At the LDA level, ordered Hf0.75Zr0.25Se3 (#8) (remark: doubtful: it includes the strain energy of another functional's geometry) shows a mixing energy relative to HfSe3 and ZrSe3 in the P21/m structure of 0.294 meV atom⁻¹.